DFT results

rhodium thermal ALD on Rh(111), precursor RhH(CO)4, second reactant O2, third reactant NH3, doses: 10 Pa for 2 s then 100 Pa for 10 s then 100 Pa for 10 s, with 5 s purges
functional: a mean-field microkinetic model on RPBE//rev-vdW-DF2 (worse than guessing on published processes)
remark: this model missed its lab check; the model has no sink for the precursor's carbon, so any that stays limits growth; unlimited, CVD-like growth from an endless supply of gas
net number of Rh atoms deposited per unit area per cycle at 100 °C: 3200 atoms/nm²
net number of Rh atoms deposited per unit area per cycle at 200 °C: 160000 atoms/nm²
net number of Rh atoms deposited per unit area per cycle at 300 °C: 150000 atoms/nm²

thermal ALD of RhSi on Si-terminated MnP-type RhSi(011) (axes b < a < c) from [RhCl(CO)2]2, then SiHCl3, then H2, doses: 10 Pa for 2 s then 100 Pa for 10 s then 100 Pa for 10 s, with 5 s purges
functional: a mean-field microkinetic model on r²SCAN+rVV10//rev-vdW-DF2 (worse than guessing on published processes)
remark: this model missed its lab check; growth from the precursor alone may be false; the model has no sink for the precursor's carbon, so any that stays limits growth; saturation is unsure, as dense layers rebuild the surface; self-limited growth, off the film's composition
net number of Rh atoms deposited per unit area per cycle at 200 °C: 2.8 atoms/nm²
net number of Si atoms deposited per unit area per cycle at 200 °C: 0.023 atoms/nm²
net number of Rh atoms deposited per unit area per cycle at 300 °C: 6.9 atoms/nm²
net number of Si atoms deposited per unit area per cycle at 300 °C: 0.58 atoms/nm²
net number of Rh atoms deposited per unit area per cycle at 400 °C: 11 atoms/nm²
net number of Si atoms deposited per unit area per cycle at 400 °C: 5.7 atoms/nm²